First-principles data

Within scalar-relativistic r2SCAN, an isolated pair of neutral N and Lu atoms (lowest electronic state found) is found to have an energy of the next electron configuration found above the lowest (1.3 Å apart) of 0.01 eV, an energy of the next electron configuration found above the lowest (1.4 Å apart) of 0.03 eV, an energy of the next electron configuration found above the lowest (1.5 Å apart) of 0.01 eV and an energy of the next electron configuration found above the lowest (1.6 Å apart) of 0.04 eV.
Within harmonic transition-state theory on optB88-vdW//rev-vdW-DF2, TaCl5(a) + H(a) → TaCl4(a) + HCl(a) on TaSi2(10-12) (Si-terminated) (remark: the same calculation in rev-vdW-DF2 missed its lab check on barriers) is found to have a log10 of the forward rate constant in s⁻¹ (200 °C, per site at unit coverages) of -2.4, a log10 of the forward rate constant in s⁻¹ (300 °C, per site at unit coverages) of 0.4, a log10 of the forward rate constant in s⁻¹ (400 °C, per site at unit coverages) of 2.4 and a log10 of the backward rate constant in s⁻¹ (300 °C, per site at unit coverages) of 7.1.
the dissociation step CH3NCH(a) → CH3N(a) + CH(a) on the Si-terminated C49-TiSi2(021) slab (bulk cell with a < c < b) was studied in rev-vdW-DF2 (remark: not checked against measurements), where its reaction energy (each species adsorbed separately) equals -1.06 eV.
A Si atom (bonded to 3 C and Cl) of intact adsorbed SiMe3Cl on bare a-InGaZnO4 (θ = 0.86 nm⁻²) was studied in r2SCAN ΔSCF on r2SCAN+rVV10 geometries (remark: its lab check passed, but had no case like this; one small patch, and a learned potential made the glass; at best metastable, as a reacted form is lower), where its core-level Si 2p3/2 binding energy (from the vacuum level of the adsorbate-free surface, calibrated to one measured line) equals 107.48 eV.
Within r2SCAN meta-GGA, GaN (space group P6_3mc) (B4 phase, fixed isotropic pressure 8 GPa, tensile axis [2-1-10], all other stresses relaxed, hydrostatic state as the reference for stress and strain) is found to have a transverse strain (along [0001], at 15% tensile strain) of -3.1 %, a transverse strain (along [0001], at 17.5% tensile strain) of -3.8 %, a transverse strain (along [0001], at 20% tensile strain) of -4.5 %, a transverse strain (along [0001], at 22.5% tensile strain) of -5.2 % and a transverse strain (along [0001], at 23.8% tensile strain) of -5.6 %.
gaseous GaCl(OEt) (name: chloro(ethoxo)gallium) was studied in PBE0-D3(BJ)//ωB97X-D3(BJ) (remark: not checked against measurements), where its vertical ionization energy equals 8.64 eV, its adiabatic ionization energy equals 7.56 eV, its vertical electron affinity equals 1.87 eV, its adiabatic electron affinity equals 2.60 eV and its anion vertical detachment energy equals 3.18 eV.
Within r2SCAN+rVV10, a freestanding HfO2 membrane with (001) faces and 6 cation layers, derived from the polar oIII polymorph (Pca2_1) (polar direction c, O → 2 F exchanges at a density of 1 per 26 Å² per surface, face signs follow the as-cut polarization) (remark: not checked against measurements; the film left that phase as it relaxed, and what it became depends on the search) is found to have a mean cation Bader charge in cation layer 1 (counted from the polarization's positive face) of 2.66 e, a mean cation Bader charge in cation layer 2 (counted from the polarization's positive face) of 2.65 e, a mean cation Bader charge in cation layer 3 (counted from the polarization's positive face) of 2.65 e, a mean cation Bader charge in cation layer 4 (counted from the polarization's positive face) of 2.65 e, a mean cation Bader charge in cation layer 5 (counted from the polarization's positive face) of 2.65 e and a mean cation Bader charge in cation layer 6 (counted from the polarization's positive face) of 2.66 e.
HF + GaCl2(SbH2)(H2O) → GaFCl2(H2O) + SbH3 (in water) (solutes in molecular (undissociated) form, 1 M in pure water, implicit solvation only) was studied in DLPNO-CCSD(T)/CBS//B3LYP-D4 plus ωB97M-V/SMD solvation (remark: checked against only a few measurements; the continuum hydrates HF too weakly), where its Gibbs energy of reaction at 25 °C equals -19.6 kJ/mol.